1. SrNa4Se2I2 (P4/mmm): DFT-PBEsol V/N 35 Å³ per atom
2. TiPt7Si5Ge3 (Pm), +0.75% uniaxial strain along [100]: PET-OMat-S (machine-learned potential) V/N 16 Å³ per atom
3. Co2KSbAs (I4mm): DFT (LDA) V/N 20 Å³ per atom
4. LuYSi2O7 (C2/m): DFT (r2SCAN) mh* (harmonic average over directions) 2.630 m_e, total energy with respect to the C2-ordered phase 0.223 meV per atom
5. Sn2Ag3Au3 (Pmm2), uniaxial [010] strain of -1.6%: DFT-PBEsol strain energy per atom 1.510 meV per atom, σ_uniaxial (tensile > 0) -1.339 GPa
6. RuCo2Mn3Ge6 (Cmmm): DFT-PBEsol largest local spin magnetic moment μ_spin 1.757 Bohr magnetons
7. TiSnBa2O6 (Pmm2): revPBE computed VBM–CBM gap 1.3 eV
8. Al2Ga4P3As3 (P3m1), uniaxial [11-20] strain of -1%: DFT (r2SCAN) mean strain normal to the load axis 0.219 %
9. Mo5NbN6 (C2/m), uniaxial [001] strain of +1.5%: PET-OMat-S (machine-learned potential) strain energy per atom 4.258 meV per atom, σ_uniaxial (tensile > 0) 8.766 GPa
10. CdGeO2Br2 (Pmm2): DFT (LDA) V/N 18 Å³ per atom
11. MoW2TiS8 (P3m1), +3% axial strain along [11-20] at fixed cross-section: GFN1-xTB (tight binding) average DOS within approximately ±0.4 eV of the Fermi level 0.260 states/eV per atom, strain energy per atom 7.698 meV per atom, σ_uniaxial (tensile > 0) 4.598 GPa
12. Al2Ga2InN5 (R3m), -0.8% biaxial strain parallel to (11-20): rSCAN computed Eg^dir 1.392 eV